| formula | symmetry | case | method | outer atoms move out from slab middle (Ba) [Å] |
|---|---|---|---|---|
| V2MnAg2BaO8(0001) | P-3 | outermost layer half a layer of Ba, subsurface O | r2SCAN+U | -0.27 |